Mg2BPN4 (Pmn21); HSE; calculated E_gap: 4.73 eV
NbNaRb2S4 (Fddd); HSE; calculated E_gap: 3.40 eV